Calculated properties

Formula & System & Functional & Remark & Result \\
\hline
OH-terminated α-cristobalite SiO$_{2}$(101) with 4.9 single Si-OH groups per nm² & band of the Si-O stretch of OH bonded to Si (mixed with the bend of OH bonded to Si; motion of the slab's own bonds; the lower in wavenumber of 2 such; 2 modes per cell) at the reacting site before the step O-SiMe3* + AlMe2(OiPr) → O-AlMe(OiPr)* + SiMe4 (earlier: SiMe3(NMe2) binds at O-H and loses NMe2 as HNMe2), cell area 1.6 nm² & r2SCAN+rVV10 & - & average length of the stretching bonds 1.630 Å; bond-projected interatomic force constant in Cartesian coordinates 26.3 eV/Å²; band composition (share of the assigned motion) 50 % \\
a-Si$_{3}$N$_{4}$ surface model with NH$_{2}$ and NH terminations (areal densities of 4.3 and 4.3 nm⁻², respectively) & band of the symmetric N-H stretch of weakly hydrogen-bonded NH2 bonded to Si (one mode per cell) at the reacting site before the step N-H* + HfCl4 → N-HfCl3* + HCl, cell area 1.2 nm² & rev-vdW-DF2 & one small patch, and a learned potential made the glass & average length of the stretching bonds 1.026 Å \\
hydroxylated α-Al2O3(0001), with 15.3 bridging OH per nm² & band of the Mo-O stretch of O bonded to Al and Mo (one mode per cell) at the reacting site before the step O-MoCl4* + H2O → O-MoCl3(OH)* + HCl (earlier: MoCl5 binds at O-H and loses Cl as HCl), 1.4 nm² cell & GGA-PBEsol & - & average length of the stretching bonds 1.711 Å \\
amorphous InGaZnO4 with 6.9 OH per nm² & band of the Ga-O stretch of O bonded to Ga and Si (the higher in wavenumber of 2 such; one mode per cell) at the reacting site after the step O-H* + O-Si(SiCl3)Cl2* → (O)2Si(SiCl3)Cl* + HCl (earlier: Si2Cl6 binds at O-H and loses Cl as HCl; SiCl3 = trichlorosilyl), 1.2 nm² cell & rev-vdW-DF2 & one small patch, and a learned potential made the glass; the product may have lower forms & average length of the stretching bonds 1.828 Å \\
Ru(0001) with no preadsorbed species & band of the W-C stretch of C bonded to O and W (2 modes per cell) at the reacting site after the step W(CO)6 → W(CO)5* + CO*, cell area 1.0 nm² & r2SCAN+rVV10 & the product may have lower forms & average length of the stretching bonds 2.050 Å; bond-projected interatomic force constant in Cartesian coordinates 7.5 eV/Å²; band composition (share of the assigned motion) 41 % \\
Si(001)-2×1 with adsorbed H on all spectator sites & band of the C-Si stretch of SiH2 bonded to C and Cl (mixed with the Si-C stretch of C bonded to four Si; one mode per cell) at the reacting site after the step SiH2Cl2(g) → SiH2Cl* + Cl* (at the two atoms of one dimer (bare Si and bare C)), cell area 2.4 nm² & rev-vdW-DF2 & the product may have lower forms & average length of the stretching bonds 1.897 Å \\
bare monoclinic HfO$_{2}$ (-111) slab & band of the Hf-O stretch of O bonded to Hf and Mo (mixed with the Mo-Cl stretch of Cl bonded to Mo; one mode per cell) at the reacting site after the step MoCl5 → MoCl4* + Cl*, cell area 1.3 nm² & r2SCAN+rVV10 & the product may have lower forms & average length of the stretching bonds 2.212 Å; bond-projected interatomic force constant in Cartesian coordinates 2.5 eV/Å²; band composition (share of the assigned motion) 70 % \\